Computed values

At the r2SCAN+rVV10 level, tetragonal (P42/nmc) ZrO2 doped with 6.25 at.% Ge (cation basis) (Zr30Ge2O64 SQS supercell, one configuration, matched to the polar phase's (111) plane at -2% biaxial strain, own lowest-energy orientation) shows a mean Ge charge state from Bader partitioning, positive for electron loss of 2.51 e, a mean Zr charge state from Bader partitioning, positive for electron loss of 2.69 e and a mean O charge state from Bader partitioning, positive for electron loss of -1.34 e.

According to r2SCAN+rVV10, tetragonal (P42/nmc) Hf0.5Zr0.5O2 doped with 6.25 at.% Ge (cation basis) (Hf15Zr15Ge2O64 SQS supercell, one configuration, matched to the polar phase's (111) plane at -2% biaxial strain, own lowest-energy orientation) (remark: the tetragonal cell is distorted, and is tetragonal only on average) has a mean Ge charge state from Bader partitioning, positive for electron loss of 2.51 e, a mean Hf charge state from Bader partitioning, positive for electron loss of 2.73 e, a mean Zr charge state from Bader partitioning, positive for electron loss of 2.69 e and a mean O charge state from Bader partitioning, positive for electron loss of -1.35 e.

According to r2SCAN+rVV10, the monoclinic P21/c phase of ZrO2 with 12.5% of its cations replaced by germanium atoms grouped on neighbouring sites (no external stress, supercell composition Zr28Ge4O64) (remark: the monoclinic phase is strongly distorted) has a mean Ge charge state from Bader partitioning, positive for electron loss of 2.52 e, a mean Zr charge state from Bader partitioning, positive for electron loss of 2.68 e and a mean O charge state from Bader partitioning, positive for electron loss of -1.33 e.

At the r2SCAN+rVV10 level, monoclinic (P21/c) ZrO2 with Ge on 3.12% of the cation sites and Ti on 3.12% of the cation sites (stress-free, one quasi-random Zr30GeTiO64 cell) shows a mean Ge charge state from Bader partitioning, positive for electron loss of 2.51 e, a mean Zr charge state from Bader partitioning, positive for electron loss of 2.68 e, a mean Ti charge state from Bader partitioning, positive for electron loss of 2.35 e and a mean O charge state from Bader partitioning, positive for electron loss of -1.33 e.

According to r2SCAN+rVV10, tetragonal (P42/nmc) ZrO2 doped with Ge on 6.25% of the cation sites, plus uncompensated vacancies on 3.12% of the O sites (0 GPa, Zr30Ge2O62 quasirandom supercell, single configuration) has a mean Ge charge state from Bader partitioning, positive for electron loss of 1.34 e, a mean Zr charge state from Bader partitioning, positive for electron loss of 2.69 e and a mean O charge state from Bader partitioning, positive for electron loss of -1.34 e.

At the r2SCAN+rVV10 level, germanium-doped ZrO2, monoclinic P21/c polymorph, 12.5% cation-site doping (0 GPa, Zr28Ge4O64 quasirandom supercell, single configuration) (remark: the monoclinic phase is strongly distorted) shows a mean Ge charge state from Bader partitioning, positive for electron loss of 2.52 e, a mean Zr charge state from Bader partitioning, positive for electron loss of 2.69 e and a mean O charge state from Bader partitioning, positive for electron loss of -1.33 e.